Simulation summary

Li5AgSb2O8 [No. 81] | PBEsol | bulk elastic modulus 60 GPa
AcInSe2 [P21/m] | PBEsol | bulk elastic modulus 55 GPa
Al4InNAs4 [No. 44] | MACE-MPA-0 (machine-learned potential) | bulk elastic modulus 79 GPa
CaCdZn2S4 [No. 38] | PBEsol | bulk elastic modulus 61 GPa
GdGaAl3 [No. 107] | HSE06 | bulk elastic modulus 77 GPa
LiLu2NbO6 [R3] | MACE-MPA-0 (machine-learned potential) | bulk elastic modulus 93 GPa
ZrTi2CuO [No. 140] | PBEsol | bulk elastic modulus 168 GPa
GaAl3As2Bi2 [No. 156] | PBEsol | bulk elastic modulus 53 GPa